Within r2SCAN+rVV10, GaAlP₂ (I4̄2d) is found to have a cell volume per atom of 20 Å³ per atom.
Zr₂IrAu₃ (010) (Amm2) was studied in DFT-r2SCAN, where its E_surf equals 1.4 J/m2.
RbInAsTe (Cmcm) was studied in r2SCAN+rVV10, where its cell volume per atom equals 38 Å³ per atom.
Within DFT-HSE06, Ba₁₈Y₁₁BiMo₆O₅₄ (P1̄) is found to have a calculated bandgap of 1.0 eV.
Experiment gives Zr5Si3 (P63/mcm) a density of 5.9 g/cm³. Mn5Si3-type Zr₅Si₃ (P6₃/mcm) was studied in DFT-r2SCAN, where its density equals 5.82 g cm⁻³, its decomposition energy ΔEd (compound minus competing phases) equals 22 meV atom⁻¹, its cohesive energy per atom equals 6.17 eV atom⁻¹ and its density of states at the Fermi level equals 0.37 per eV per atom.
Within DFT-r2SCAN, the (10-11) surface of Zr3WOs3 (R-3) is found to have an E_surf of 2.6 J/m2.
Within DFT-r2SCAN, Sr2BiAlO6 (Fm-3m) is found to have a B0 of 156 GPa.
V2Sb (I4/mmm) was studied in DFT-r2SCAN, where its density equals 6.41 g cm⁻³, its cohesive energy per atom equals 4.03 eV atom⁻¹ and its density of states at the Fermi level equals 0.591 per eV per atom.